{"compound": "amorphous InGaZnO4 of low density (5.24 g/cm³)", "system": "Zn atom (bonded to 5 O; 2.88 Å from the defect) at interstitial H (charge +1; as a hydroxyl; nearest metals Ga at 2.4 Å, Zn at 2.7 Å, Zn at 2.9 Å, Zn at 2.9 Å and Ga at 3.1 Å)", "method": "LAK on r²SCAN geometries", "remark": "such values missed their lab check; a learned potential made the glass", "⁶⁷Zn quadrupole coupling constant (C_Q) [MHz]": 27.3}